{"formula": "BaCoTaO5", "sg": "C2/c", "case": "(010) surface, 9.5 Å film", "xc": "r2SCAN", "magnetization M [Bohr magnetons per atom]": 0.50}
{"formula": "SrCa2Zn9", "sg": "R-3m", "xc": "PET-OMat-S (machine-learned potential)", "G_VRH [GPa]": 22.30, "E_VRH [GPa]": 58.07, "C11 [GPa]": 78.96, "C12 [GPa]": 39.58, "C13 [GPa]": 31.54, "C33 [GPa]": 77.94}
{"formula": "Ir12Co2Ru", "sg": "I4/m", "xc": "PBEsol", "electronic density of states near the Fermi level (within about 0.4 eV) [states/eV per atom]": 1.048, "spin polarisation near the Fermi level [%]": -2.18, "largest atomic spin magnetic moment [Bohr magnetons]": 1.000, "mixing enthalpy with respect to I4/m Ir4Co and I4/m Ir4Ru [meV atom⁻¹]": 4.010}
{"formula": "BaAg2Ge2(100) slab", "sg": "I4/mmm", "case": "film thickness 4.6 Å", "xc": "optPBE-vdW", "E_vac − E_F [eV]": 3.57}
{"formula": "HfFeNiSi2(100) slab", "sg": "I-4m2", "case": "film thickness 5.5 Å", "xc": "PBEsol", "electronic density of states near the Fermi level (within about 0.2 eV) [states/eV per atom]": 0.753, "spin polarisation near the Fermi level [%]": 14.53, "largest atomic spin magnetic moment [Bohr magnetons]": 1.114}
{"formula": "TiIrSi", "sg": "Pnma", "xc": "PBEsol+DMFT", "largest persistent d-electron local moment in the paramagnet [Bohr magnetons]": 0.173, "largest unscreened (instantaneous) d-shell local moment [Bohr magnetons]": 1.605}
{"formula": "Na2LiPSe4", "sg": "I-4", "xc": "r²SCAN+D3(BJ)", "remark": "doubtful: it includes the strain energy of another functional's geometry", "formation enthalpy [eV/atom]": -0.90}
{"formula": "MoRh2(001) slab", "sg": "Pnma", "case": "film thickness 4.1 Å", "xc": "r²SCAN+SOC", "E_vac − E_F [eV]": 4.18}
{"formula": "Zr6GaSb2", "sg": "P-62m", "xc": "HISS", "V/N [Å3/atom]": 21.7}
{"formula": "PbSnS2", "sg": "R-3m", "case": "Sn-site Al, 1 of 7 replaced", "xc": "HSE06", "ΔE_sub [eV]": -0.59}
{"formula": "Y5Bi4Sb", "sg": "Immm", "xc": "vdW-DF-C09", "electronic density of states near the Fermi level (within about 0.4 eV) [states/eV per atom]": 0.172}
{"formula": "YAu(100) slab", "sg": "Cmcm", "case": "film thickness 11.1 Å", "xc": "r2SCAN", "average nearest-neighbor distance [Å]": 2.964, "z_max − z_min of the slab's atomic positions [Å]": 9.274, "minimum nearest-neighbour distance [Å]": 2.896}
{"formula": "HfTiAu8Zn6", "sg": "Cmmm", "xc": "PBEsol", "formation enthalpy [eV/atom]": -0.29}
{"formula": "Ag3Cu2(110) slab", "sg": "P4/mmm", "case": "film thickness 8.0 Å", "xc": "r2SCAN", "surface energy [J/m^2]": 1.18}
{"formula": "MgCuS2(11-20) slab", "sg": "P3m1", "case": "film thickness 7.6 Å", "xc": "PBEsol", "electronic density of states near the Fermi level (within about 0.2 eV) [states/eV per atom]": 0.534}
{"formula": "Cs3K3TeS2Se3", "sg": "R3", "xc": "DD-RSH-CAM", "computed band gap [eV]": 2.99}
{"formula": "VMoPt14", "sg": "P4/mmm", "xc": "r2SCAN", "electronic density of states near the Fermi level (within about 0.4 eV) [states/eV per atom]": 0.972, "spin polarisation near the Fermi level [%]": 13.27, "largest atomic spin magnetic moment [Bohr magnetons]": 1.453}
{"formula": "BaRh2Ge2(101) slab", "sg": "I4/mmm", "case": "film thickness 11.8 Å", "xc": "BEEF-vdW", "remark": "doubtful: it includes the strain energy of another functional's geometry", "surface energy [J/m^2]": 1.14}
{"formula": "TaB2(100) slab", "sg": "I4_1/amd", "case": "film thickness 6.4 Å", "xc": "PET-MAD-S 1.6 (machine-learned potential)", "surface energy [J/m^2]": 2.61}
{"formula": "La2Ni2Au(110) slab", "sg": "Cmmm", "case": "film thickness 11.3 Å", "xc": "LDA", "computed band gap [eV]": 0.00}
{"formula": "Cd4ZnTe5", "sg": "I-4", "xc": "GAM", "electron effective mass m* [m_e]": 0.07}
{"formula": "Ni2AgAl3", "sg": "P4/mmm", "case": "neutral vacant Al site (8-fold site), 24 atoms per supercell", "xc": "LDA", "electronic density of states near the Fermi level (within about 0.4 eV) [states/eV per atom]": 0.406}
{"formula": "Rh3PtGa2", "sg": "P2/m", "case": "neutral O interstitial, 24-atom cell", "xc": "PBEsol", "electronic density of states near the Fermi level (within about 0.4 eV) [states/eV per atom]": 0.681}
{"formula": "MgCu4Bi", "sg": "F-43m", "case": "Bi-site Sn, 1 of 4 replaced", "xc": "HSE06", "electronic density of states near the Fermi level (within about 0.4 eV) [states/eV per atom]": 0.261}
{"formula": "YSc4In2N7", "sg": "C2/m", "case": "Sc-site Lu (site 1 of 2), 25% Lu substitution", "xc": "r²SCAN+SOC", "computed widest DOS gap near the Fermi level E_F [eV]": 1.246, "computed energy separation between the highest filled and lowest empty states [eV]": 1.246}
{"formula": "D019 Ti3In", "sg": "P6_3/mmc", "case": "In-site Si, 1 of 6 replaced", "xc": "LDA", "remark": "doubtful: it includes the strain energy of another functional's geometry", "ΔE_sub [eV]": -1.30}
{"formula": "LiYS2(101) slab", "sg": "I4_1/amd", "case": "film thickness 9.7 Å", "xc": "r2SCAN", "surface energy [J/m^2]": 0.56}
{"formula": "CdHgZn2Se4", "sg": "Pm", "xc": "PBEsol", "V/N [Å3/atom]": 25.4}
{"formula": "Bi2Sb2STe5", "sg": "P-1", "case": "Sb-site P, 1 of 6 replaced", "xc": "HSE06+D3(BJ)", "ΔE_sub [eV]": 1.02}
{"formula": "BaScAu", "sg": "P4/nmm", "case": "Zr substituting for Sc, 1 in 8", "xc": "r2SCAN", "lattice parameter a [Å]": 4.885, "lattice constant c [Å]": 7.590, "average bond length at the dopant site (4 nearest neighbors) [Å]": 2.775, "ΔV/V (per-atom volumes) [%]": 0.051}
{"formula": "Pt2Al3", "sg": "P-3m1", "case": "Al-site Zr (6-fold site), 1 of 18 replaced", "xc": "r²SCAN+SOC", "remark": "doubtful: it includes the strain energy of another functional's geometry", "ΔE_sub [eV]": 1.10}
{"formula": "Th3P4-type Th3Sb4", "case": "neutral vacant Th site, 28-atom simulation cell, Sb-rich chemical potentials", "xc": "HSE06", "remark": "doubtful: it includes the strain energy of another functional's geometry", "E_form [eV]": 2.41}